DFT results

When the Fe–Nb pair (neutral atoms, isolated) (lowest state found, E(AB) − E(A) − E(B)) is calculated with scalar-relativistic LDA (remark: not checked against measurements), the pair interaction energy at an interatomic distance of 0.25 Å is 10805.9 eV, the pair interaction energy at an interatomic distance of 0.3 Å is 7056.4 eV, the pair interaction energy at an interatomic distance of 0.35 Å is 4696.5 eV, the pair interaction energy at an interatomic distance of 0.4 Å is 3267.6 eV, the pair interaction energy at an interatomic distance of 0.45 Å is 2337.5 eV and the pair interaction energy at an interatomic distance of 0.5 Å is 1703.8 eV. We ran scalar-relativistic LDA on an isolated pair of neutral In and Ba atoms (lowest electronic state found, relative to the separate atoms) (remark: not checked against measurements) and found that its pair interaction energy at an interatomic distance of 1.4 Å is 61.22 eV, its pair interaction energy at an interatomic distance of 1.5 Å is 42.78 eV, its pair interaction energy at an interatomic distance of 1.6 Å is 29.96 eV, its pair interaction energy at an interatomic distance of 1.8 Å is 14.59 eV, its pair interaction energy at an interatomic distance of 2 Å is 6.881 eV and its pair interaction energy at an interatomic distance of 2.2 Å is 2.988 eV. When the K–I pair (neutral atoms, isolated) (lowest state found, E(AB) − E(A) − E(B)) is calculated with scalar-relativistic MP2 (remark: not checked against measurements), the pair interaction energy at an interatomic distance of 0.9 Å is 268.1 eV, the pair interaction energy at an interatomic distance of 1 Å is 185.6 eV, the pair interaction energy at an interatomic distance of 1.1 Å is 129.7 eV, the pair interaction energy at an interatomic distance of 1.2 Å is 90.48 eV, the pair interaction energy at an interatomic distance of 1.3 Å is 62.58 eV and the pair interaction energy at an interatomic distance of 1.4 Å is 43.71 eV. We ran scalar-relativistic r2SCAN on an isolated pair of neutral Be and Pd atoms (lowest electronic state found, relative to the separate atoms) (remark: not checked against measurements) and found that its pair interaction energy at an interatomic distance of 0.4 Å is 741.1 eV, its pair interaction energy at an interatomic distance of 0.45 Å is 533.7 eV, its pair interaction energy at an interatomic distance of 0.5 Å is 394.4 eV, its pair interaction energy at an interatomic distance of 0.6 Å is 228.3 eV, its pair interaction energy at an interatomic distance of 0.7 Å is 136.8 eV and its pair interaction energy at an interatomic distance of 0.8 Å is 82.27 eV. We ran scalar-relativistic PBE0 on a pair of neutral Os atoms in vacuum (lowest state found, E(AB) − E(A) − E(B)) (remark: not checked against measurements) and found that its pair interaction energy at an interatomic distance of 0.45 Å is 7588.4 eV, its pair interaction energy at an interatomic distance of 0.5 Å is 5328.3 eV, its pair interaction energy at an interatomic distance of 0.6 Å is 2691.5 eV, its pair interaction energy at an interatomic distance of 0.7 Å is 1469.4 eV, its pair interaction energy at an interatomic distance of 0.8 Å is 837.0 eV and its pair interaction energy at an interatomic distance of 0.9 Å is 489.1 eV. We ran scalar-relativistic ωB97M-V on the Al–La pair (neutral atoms, isolated) (lowest state found, E(AB) − E(A) − E(B)) (remark: not checked against measurements) and found that its pair interaction energy at an interatomic distance of 2 Å is 1.676 eV, its pair interaction energy at an interatomic distance of 2.2 Å is -0.098 eV and its pair interaction energy at an interatomic distance of 2.4 Å is -0.780 eV. When the V–Hf pair (neutral atoms, isolated) (lowest state found, E(AB) − E(A) − E(B)) is calculated with scalar-relativistic Hartree-Fock (remark: not checked against measurements; lacks spin-orbit coupling, which matters here), the pair interaction energy at an interatomic distance of 1 Å is 132.9 eV, the pair interaction energy at an interatomic distance of 1.1 Å is 83.90 eV, the pair interaction energy at an interatomic distance of 1.2 Å is 53.72 eV, the pair interaction energy at an interatomic distance of 1.3 Å is 34.74 eV, the pair interaction energy at an interatomic distance of 1.4 Å is 22.49 eV and the pair interaction energy at an interatomic distance of 1.5 Å is 14.97 eV. When the P–Ca pair (neutral atoms, isolated) (lowest state found, E(AB) − E(A) − E(B)) is calculated with scalar-relativistic MP2 (remark: not checked against measurements), the pair interaction energy at an interatomic distance of 0.15 Å is 10547.3 eV, the pair interaction energy at an interatomic distance of 0.2 Å is 6047.9 eV, the pair interaction energy at an interatomic distance of 0.25 Å is 3833.6 eV, the pair interaction energy at an interatomic distance of 0.3 Å is 2644.0 eV, the pair interaction energy at an interatomic distance of 0.35 Å is 1845.0 eV and the pair interaction energy at an interatomic distance of 0.4 Å is 1302.3 eV. When an isolated pair of neutral S and Sc atoms (lowest electronic state found, relative to the separate atoms) is calculated with scalar-relativistic Hartree-Fock (remark: not checked against measurements), the pair interaction energy at an interatomic distance of 0.15 Å is 11596.1 eV, the pair interaction energy at an interatomic distance of 0.2 Å is 6654.2 eV, the pair interaction energy at an interatomic distance of 0.25 Å is 4252.0 eV, the pair interaction energy at an interatomic distance of 0.3 Å is 2897.2 eV, the pair interaction energy at an interatomic distance of 0.35 Å is 1983.4 eV and the pair interaction energy at an interatomic distance of 0.4 Å is 1400.8 eV. We ran scalar-relativistic ωB97M-V on the N–Cs pair (neutral atoms, isolated) (lowest state found, E(AB) − E(A) − E(B)) (remark: not checked against measurements) and found that its pair interaction energy at an interatomic distance of 0.5 Å is 788.0 eV, its pair interaction energy at an interatomic distance of 0.6 Å is 452.2 eV, its pair interaction energy at an interatomic distance of 0.7 Å is 276.4 eV, its pair interaction energy at an interatomic distance of 0.8 Å is 175.5 eV, its pair interaction energy at an interatomic distance of 0.9 Å is 111.6 eV and its pair interaction energy at an interatomic distance of 1 Å is 69.31 eV. When the Zr–Ru pair (neutral atoms, isolated) (lowest state found, E(AB) − E(A) − E(B)) is calculated with scalar-relativistic r2SCAN (remark: not checked against measurements; r2SCAN's free Zr atom has a configuration that isn't the lowest in CCSD(T)), the pair interaction energy at an interatomic distance of 1.6 Å is 0.545 eV, the pair interaction energy at an interatomic distance of 1.8 Å is -4.610 eV and the pair interaction energy at an interatomic distance of 2 Å is -5.455 eV. We ran scalar-relativistic r2SCAN on the Ne–Zr pair (neutral atoms, isolated) (lowest state found, E(AB) − E(A) − E(B)) (remark: not checked against measurements; r2SCAN's free Zr atom has a configuration that isn't the lowest in CCSD(T)) and found that its pair interaction energy at an interatomic distance of 1.4 Å is 13.16 eV, its pair interaction energy at an interatomic distance of 1.5 Å is 8.741 eV, its pair interaction energy at an interatomic distance of 1.6 Å is 5.803 eV, its pair interaction energy at an interatomic distance of 1.8 Å is 2.492 eV, its pair interaction energy at an interatomic distance of 2 Å is 1.091 eV and its pair interaction energy at an interatomic distance of 2.2 Å is 0.454 eV. When an isolated pair of neutral N and Re atoms (lowest electronic state found, relative to the separate atoms) is calculated with scalar-relativistic ωB97M-V (remark: not checked against measurements; lacks spin-orbit coupling, which matters here), the pair interaction energy at an interatomic distance of 0.8 Å is 134.7 eV, the pair interaction energy at an interatomic distance of 0.9 Å is 74.93 eV, the pair interaction energy at an interatomic distance of 1 Å is 40.59 eV, the pair interaction energy at an interatomic distance of 1.1 Å is 20.57 eV, the pair interaction energy at an interatomic distance of 1.2 Å is 8.603 eV and the pair interaction energy at an interatomic distance of 1.3 Å is 1.462 eV. We ran scalar-relativistic Hartree-Fock on the Tc–Cs pair (neutral atoms, isolated) (lowest state found, E(AB) − E(A) − E(B)) (remark: not checked against measurements) and found that its pair interaction energy at an interatomic distance of 0.8 Å is 673.9 eV, its pair interaction energy at an interatomic distance of 0.9 Å is 432.1 eV, its pair interaction energy at an interatomic distance of 1 Å is 284.8 eV, its pair interaction energy at an interatomic distance of 1.1 Å is 188.9 eV, its pair interaction energy at an interatomic distance of 1.2 Å is 127.3 eV and its pair interaction energy at an interatomic distance of 1.3 Å is 86.12 eV. When an isolated pair of neutral Na and Cd atoms (lowest electronic state found, relative to the separate atoms) is calculated with scalar-relativistic ωB97M-V (remark: not checked against measurements), the pair interaction energy at an interatomic distance of 0.5 Å is 1034.4 eV, the pair interaction energy at an interatomic distance of 0.6 Å is 586.8 eV, the pair interaction energy at an interatomic distance of 0.7 Å is 354.1 eV, the pair interaction energy at an interatomic distance of 0.8 Å is 225.1 eV, the pair interaction energy at an interatomic distance of 0.9 Å is 147.7 eV and the pair interaction energy at an interatomic distance of 1 Å is 96.51 eV. We ran scalar-relativistic ωB97M-V on the Mg–Ba pair (neutral atoms, isolated) (lowest state found, E(AB) − E(A) − E(B)) (remark: not checked against measurements) and found that its pair interaction energy at an interatomic distance of 1.1 Å is 90.32 eV, its pair interaction energy at an interatomic distance of 1.2 Å is 66.38 eV, its pair interaction energy at an interatomic distance of 1.3 Å is 48.79 eV, its pair interaction energy at an interatomic distance of 1.4 Å is 35.66 eV, its pair interaction energy at an interatomic distance of 1.5 Å is 26.06 eV and its pair interaction energy at an interatomic distance of 1.6 Å is 19.13 eV. We ran scalar-relativistic Hartree-Fock on the As–Sr pair (neutral atoms, isolated) (lowest state found, E(AB) − E(A) − E(B)) (remark: not checked against measurements) and found that its pair interaction energy at an interatomic distance of 1.3 Å is 51.87 eV, its pair interaction energy at an interatomic distance of 1.4 Å is 35.78 eV, its pair interaction energy at an interatomic distance of 1.5 Å is 24.99 eV, its pair interaction energy at an interatomic distance of 1.6 Å is 17.72 eV, its pair interaction energy at an interatomic distance of 1.8 Å is 9.292 eV and its pair interaction energy at an interatomic distance of 2 Å is 4.940 eV. When a pair of neutral Au atoms in vacuum (lowest state found, E(AB) − E(A) − E(B)) is calculated with scalar-relativistic PBE0 (remark: not checked against measurements), the pair interaction energy at an interatomic distance of 1 Å is 360.4 eV, the pair interaction energy at an interatomic distance of 1.1 Å is 231.0 eV, the pair interaction energy at an interatomic distance of 1.2 Å is 149.3 eV, the pair interaction energy at an interatomic distance of 1.3 Å is 97.24 eV, the pair interaction energy at an interatomic distance of 1.4 Å is 62.47 eV and the pair interaction energy at an interatomic distance of 1.5 Å is 39.81 eV. We ran scalar-relativistic Hartree-Fock on an isolated pair of neutral Mo and Pb atoms (lowest electronic state found, relative to the separate atoms) (remark: not checked against measurements) and found that its pair interaction energy at an interatomic distance of 0.9 Å is 469.1 eV and its pair interaction energy at an interatomic distance of 1 Å is 298.7 eV. We ran scalar-relativistic PBE0 on the Kr–Mo pair (neutral atoms, isolated) (lowest state found, E(AB) − E(A) − E(B)) (remark: not checked against measurements) and found that its pair interaction energy at an interatomic distance of 1.3 Å is 58.06 eV, its pair interaction energy at an interatomic distance of 1.4 Å is 39.21 eV, its pair interaction energy at an interatomic distance of 1.5 Å is 26.63 eV, its pair interaction energy at an interatomic distance of 1.6 Å is 18.17 eV, its pair interaction energy at an interatomic distance of 1.8 Å is 8.626 eV and its pair interaction energy at an interatomic distance of 2 Å is 4.373 eV. When the Tc–Sn pair (neutral atoms, isolated) (lowest state found, E(AB) − E(A) − E(B)) is calculated with scalar-relativistic ωB97M-V (remark: not checked against measurements), the pair interaction energy at an interatomic distance of 1.4 Å is 45.50 eV, the pair interaction energy at an interatomic distance of 1.5 Å is 30.07 eV, the pair interaction energy at an interatomic distance of 1.6 Å is 19.19 eV, the pair interaction energy at an interatomic distance of 1.8 Å is 6.575 eV, the pair interaction energy at an interatomic distance of 2 Å is 1.070 eV and the pair interaction energy at an interatomic distance of 2.2 Å is -1.168 eV. When the Ag–Sb pair (neutral atoms, isolated) (lowest state found, E(AB) − E(A) − E(B)) is calculated with scalar-relativistic LDA (remark: not checked against measurements), the pair interaction energy at an interatomic distance of 0.35 Å is 9009.3 eV, the pair interaction energy at an interatomic distance of 0.4 Å is 6232.8 eV, the pair interaction energy at an interatomic distance of 0.45 Å is 4515.6 eV, the pair interaction energy at an interatomic distance of 0.5 Å is 3362.2 eV, the pair interaction energy at an interatomic distance of 0.6 Å is 1909.3 eV and the pair interaction energy at an interatomic distance of 0.7 Å is 1097.5 eV. When an isolated pair of neutral H and Cr atoms (lowest electronic state found, relative to the separate atoms) is calculated with scalar-relativistic ωB97M-V (remark: not checked against measurements), the pair interaction energy at an interatomic distance of 0.05 Å is 4864.9 eV, the pair interaction energy at an interatomic distance of 0.07 Å is 3093.1 eV, the pair interaction energy at an interatomic distance of 0.1 Å is 1840.0 eV, the pair interaction energy at an interatomic distance of 0.125 Å is 1303.1 eV, the pair interaction energy at an interatomic distance of 0.15 Å is 971.9 eV and the pair interaction energy at an interatomic distance of 0.2 Å is 594.0 eV. When the Ti–Hf pair (neutral atoms, isolated) (lowest state found, E(AB) − E(A) − E(B)) is calculated with scalar-relativistic CCSD(T) (remark: not checked against measurements; lacks spin-orbit coupling, which matters here), the pair interaction energy at an interatomic distance of 1.1 Å is 80.85 eV, the pair interaction energy at an interatomic distance of 1.2 Å is 50.60 eV, the pair interaction energy at an interatomic distance of 1.3 Å is 30.85 eV, the pair interaction energy at an interatomic distance of 1.4 Å is 18.25 eV, the pair interaction energy at an interatomic distance of 1.5 Å is 10.33 eV and the pair interaction energy at an interatomic distance of 1.6 Å is 5.537 eV. We ran scalar-relativistic ωB97M-V on the Ne–Os pair (neutral atoms, isolated) (lowest state found, E(AB) − E(A) − E(B)) (remark: not checked against measurements) and found that its pair interaction energy at an interatomic distance of 0.6 Å is 605.9 eV, its pair interaction energy at an interatomic distance of 0.7 Å is 343.5 eV and its pair interaction energy at an interatomic distance of 0.8 Å is 205.6 eV. When the Si–Tc pair (neutral atoms, isolated) (lowest state found, E(AB) − E(A) − E(B)) is calculated with scalar-relativistic PBE0 (remark: not checked against measurements), the pair interaction energy at an interatomic distance of 0.5 Å is 1139.7 eV, the pair interaction energy at an interatomic distance of 0.6 Å is 647.3 eV, the pair interaction energy at an interatomic distance of 0.7 Å is 396.4 eV, the pair interaction energy at an interatomic distance of 0.8 Å is 251.1 eV, the pair interaction energy at an interatomic distance of 0.9 Å is 159.7 eV and the pair interaction energy at an interatomic distance of 1 Å is 100.0 eV. We ran scalar-relativistic LDA on the Ca–Sn pair (neutral atoms, isolated) (lowest state found, E(AB) − E(A) − E(B)) (remark: not checked against measurements) and found that its pair interaction energy at an interatomic distance of 0.25 Å is 10293.9 eV, its pair interaction energy at an interatomic distance of 0.3 Å is 6771.2 eV, its pair interaction energy at an interatomic distance of 0.35 Å is 4562.4 eV, its pair interaction energy at an interatomic distance of 0.4 Å is 3201.0 eV, its pair interaction energy at an interatomic distance of 0.45 Å is 2320.8 eV and its pair interaction energy at an interatomic distance of 0.5 Å is 1732.8 eV. We ran scalar-relativistic ωB97M-V on the Al–Pb pair (neutral atoms, isolated) (lowest state found, E(AB) − E(A) − E(B)) (remark: not checked against measurements; lacks spin-orbit coupling, which matters here) and found that its pair interaction energy at an interatomic distance of 1.6 Å is 11.29 eV, its pair interaction energy at an interatomic distance of 1.8 Å is 4.397 eV, its pair interaction energy at an interatomic distance of 2 Å is 1.079 eV, its pair interaction energy at an interatomic distance of 2.2 Å is -0.693 eV and its pair interaction energy at an interatomic distance of 2.4 Å is -1.594 eV. We ran scalar-relativistic CCSD(T) on the Si–Mn pair (neutral atoms, isolated) (lowest state found, E(AB) − E(A) − E(B)) (remark: not checked against measurements; less sure, as one determinant describes the pair poorly) and found that its pair interaction energy at an interatomic distance of 1.1 Å is 38.65 eV, its pair interaction energy at an interatomic distance of 1.2 Å is 24.71 eV and its pair interaction energy at an interatomic distance of 1.3 Å is 16.11 eV. When the W–Hg pair (neutral atoms, isolated) (lowest state found, E(AB) − E(A) − E(B)) is calculated with scalar-relativistic PBE0 (remark: not checked against measurements; lacks spin-orbit coupling, which matters here), the pair interaction energy at an interatomic distance of 2 Å is 5.030 eV, the pair interaction energy at an interatomic distance of 2.2 Å is 1.779 eV, the pair interaction energy at an interatomic distance of 2.4 Å is 0.347 eV, the pair interaction energy at an interatomic distance of 2.6 Å is -0.216 eV and the pair interaction energy at an interatomic distance of 2.8 Å is -0.379 eV. When the O–Ir pair (neutral atoms, isolated) (lowest state found, E(AB) − E(A) − E(B)) is calculated with scalar-relativistic CCSD(T) (remark: not checked against measurements; lacks spin-orbit coupling, which matters here), the pair interaction energy at an interatomic distance of 1.4 Å is -1.361 eV and the pair interaction energy at an interatomic distance of 1.5 Å is -3.564 eV. When an isolated pair of neutral Fe and Re atoms (lowest electronic state found, relative to the separate atoms) is calculated with scalar-relativistic ωB97M-V (remark: not checked against measurements), the pair interaction energy at an interatomic distance of 0.7 Å is 698.2 eV, the pair interaction energy at an interatomic distance of 0.8 Å is 387.8 eV and the pair interaction energy at an interatomic distance of 0.9 Å is 222.2 eV.